{"compound": "GaAl2PAs2", "space_group": "No. 156", "system": "(11-20) facet, d_slab = 7.9 Å", "method": "PET-OMat-S (machine-learned potential)", "surface energy [J m-2]": 0.69}
{"compound": "InAlGaAs3", "space_group": "No. 20", "system": "(110) facet, d_slab = 11.0 Å", "method": "HSE06@PBE", "calculated electronic band gap [eV]": 0.72}
{"compound": "WSSe", "space_group": "No. 164", "system": "free-standing 2D crystal, 2-layer stack", "method": "rev-vdW-DF2", "average electron effective mass [m₀]": 0.59}
{"compound": "InGaS3", "space_group": "R3c", "method": "PET-OMat-S (machine-learned potential)", "minimum optical phonon frequency ω_min at the Γ point (imaginary modes negative) [cm^-1]": 57.03}